Computed values

monoclinic ZrO2(001) ALD starting surface with 7.5 bridging hydroxyls (OH) per nm², reaction O-H* + Ti(OiPr)4 → O-Ti(OiPr)3* + iPrOH (first ligand exchange), 1.07 nm² cell by HSE06-D3(BJ)//r²SCAN+rVV10 (remark: r2SCAN+rVV10 missed its lab check on barriers; crowded by its periodic images) -> activation energy from the adsorbed state 0.21 eV, apparent barrier referenced to separated reactants -2.36 eV, ΔE‡_rev (adsorbed products) 0.00 eV
Si(100)(2×1)-H, one H atop each dimer atom, etch step (*Si)2SiF2 + HF(g) + HF(g) → (*Si)SiF3 + *SiH + HF(g) (HF breaking the Si-Si back bond, with a second HF as the proton's relay; once the site has reacted with 1 HF), 1.18 nm² cell by RPBE//r²SCAN+rVV10 (remark: r2SCAN+rVV10 missed its lab check on barriers; other bonds change too) -> activation energy from the adsorbed state 1.85 eV, energy of the TS referenced to the separated reactants 1.68 eV, barrier for the reverse step, starting from the adsorbed products 2.42 eV
Si0.5Ge0.5(100)-(2×1) surface, each dimer atom capped by one H, etch step H2O2(g) → H2O (near the surface, with no covalent bond to it) + O (on the site's own Ge and its neighbour Si), with the surface's Ge-Si (the named bond) parted (the first reaction of H2O2 near the Ge-Si dimer bond of (*Si)2(*SiH)GeH), at a site where one Si atom starts bonded to H at 1.49, Ge at 2.38, Ge at 2.39, Ge at 2.44 Å, 1.22 nm² cell by RPBE//r²SCAN+rVV10 (remark: r2SCAN+rVV10 missed its lab check on barriers; another bond may react more easily; one random arrangement of the alloy) -> activation energy from the adsorbed state 0.65 eV, energy of the TS referenced to the separated reactants 0.75 eV, reverse barrier 4.66 eV, overall activation energy, taken as the largest climb from any state to a later one 0.75 eV
OH-terminated SiO2(101) (α-cristobalite, single silanols, 4.9 OH nm⁻²), etch step (*O)3HfF + HF(g) → (*O)2HfF2···*OH (HF adding across the Hf-O back bond; Hf in place of the reacting Si atom), 1.63 nm² cell by HSE06-D3(BJ)//r²SCAN+rVV10 with a ωB97M-V cluster correction (remark: r2SCAN+rVV10 missed its lab check on barriers; a lower path may exist) -> activation energy from the adsorbed state 0.46 eV, ΔE‡ measured from the separated reactants -0.40 eV, reverse barrier 0.47 eV
Ge(001)-(2×1):H surface, apart from the reacting sites, reaction Si2H6(g) → SiH3* + SiH3* (dissociative adsorption) at the two atoms of one dimer (bare Ge and bare Ge), 2.56 nm² cell by rev-vdW-DF2//r²SCAN+rVV10 (remark: r2SCAN+rVV10 missed its lab check on barriers) -> activation energy from the adsorbed state 0.38 eV, apparent barrier referenced to separated reactants -0.02 eV, reverse barrier 1.72 eV, overall reaction barrier, maximum energy rise from any state to a subsequent state 0.38 eV
amorphous Al2O3 surface with an OH density of 7.2 nm⁻², reaction O-[C4H12NSi]* + Mo(NtBu)2(NMe2)2 → O-Mo(NtBu)2(NMe2)* + [C4H12NSi]NMe2 (Mo(NtBu)2(NMe2)2 = bis(tert-butylimido)bis(dimethylamido)molybdenum) at a full inhibitor layer of bis(dimethylamino)dimethylsilane (bound by SiMe2(NMe2)2 + H* → SiC4H12N* + C2H7N; 1.8 per nm²), less one molecule per cell,, 1.11 nm² cell by rev-vdW-DF2//r²SCAN+rVV10 (remark: not checked against measurements; an unconfirmed saddle; crowded by its periodic images; one patch of a glass that a learned potential made; other bonds change too; the slab has a lower form) -> activation barrier from the adsorbed state 1.76 eV
bare (101) surface of anatase TiO2, etch step *Ti + *OH + HBr(g) → *Ti-Br + H2O(g) (HBr turning OH into H2O; once the site has reacted with 1 HBr), 1.16 nm² cell by r²SCAN+rVV10 (remark: not checked against measurements; the barrier may be largely the molecule's release from another site) -> activation energy from the adsorbed state 0.58 eV, ΔE‡ measured from the separated reactants -0.19 eV, ΔE‡_rev (adsorbed products → TS) 0.55 eV, overall barrier height (greatest energy of any state above any preceding one, desorption steps included) 0.85 eV
β-Si3N4(0001) slab capped with 6.0 NH2/nm² and 6.0 NH/nm², etch step (*N)2(*NH)SiBr + HF(g) + H2O(g) → (*N)2(*NH)SiF + HBr(g) + H2O(g) (HF replacing Br, with H2O as the proton's relay), 1.50 nm² cell by HSE06-D3(BJ)//r²SCAN+rVV10 (remark: r2SCAN+rVV10 missed its lab check on barriers; a higher saddle may lie on the way; the saddle covers only part of the step) -> activation energy from the adsorbed state 1.63 eV, ΔE‡ measured from the separated reactants 0.49 eV, ΔE‡_rev (adsorbed products → TS) 1.65 eV